DFT results

[PBEsol] Au2Ti3W3 [#155]: C33 = 290.9 GPa, C44 = 101.2 GPa, polycrystalline Poisson's ratio ν (Hill average) = 0.316, isotropic aggregate V_P = 4.821 km s⁻¹, transverse sound velocity v_t of the polycrystalline aggregate = 2.501 km s⁻¹, elastic Debye temperature θ_D = 331.9 K
[r2SCAN] TiRuCoGa [F-43m], at 8 GPa: near-Fermi-level density of states (DOS, window half-width ≈ 0.2 eV) = 0.105 states/eV per atom
[PBEsol] AlCl6MgTl [#149]: Hill shear modulus = 9.94 GPa, Young's modulus (Voigt–Reuss–Hill average) = 26.13 GPa, C11 = 47.85 GPa, C12 = 21.05 GPa, C13 = 15.45 GPa
[HSEsol] MoS3TeZr [#156], at 4 GPa: largest on-site spin moment = 0.324 Bohr magnetons
[PBEsol] ordered W0.5Mo2.5Nb [#139]: calculated E_gap = 0.00 eV
[PET-OMAD-S (machine-learned potential)] Cu4GeHg2S8Si [#6]: bulk modulus B = 78 GPa
[PBEsol] AlB4Cd [#71]: near-Fermi-level density of states (DOS, window half-width ≈ 0.2 eV) = 0.149 states/eV per atom, Hill shear modulus = 81.90 GPa, Young's modulus (Voigt–Reuss–Hill average) = 212.5 GPa, ħω_p (directional average) = 7.445 eV, ρ_0λ averaged over transport directions = 10.91 10⁻¹⁶ Ω m², polycrystalline Poisson's ratio ν (Hill average) = 0.297
[SCAN] Li2YLuS4 [I-4m2]: m_h* (harmonic average over directions) = 0.588 m_e, ΔE_mix vs. I41/amd LiLuS2 and I41/amd LiYS2 = 3.052 meV per atom
[r²SCAN+SOC] CrGe2 [#139]: near-Fermi-level density of states (DOS, window half-width ≈ 0.2 eV) = 0.138 states/eV per atom
[HSE12] CuV5 [#10]: calculated E_gap = 0.00 eV
[r2SCAN] SrCa3Ag [Pm-3m]: formation energy from the elements = -0.08 eV atom⁻¹
[LDA] CsPd2H [Fd-3m]: volume per atom = 17.3 Å^3/atom
[HSE06] ordered Mo0.75W0.25 [#223]: near-Fermi-level density of states (DOS, window half-width ≈ 0.2 eV) = 0.460 states/eV per atom
[r2SCAN] ordered Cs1.5K0.5Se [#115]: calculated E_gap = 2.05 eV
[sX-LDA] AlAs5N3P3 [#156]: calculated E_gap = 0.00 eV
[PBEsol] AgAuNa6O2 [#187]: volume per atom = 22.1 Å^3/atom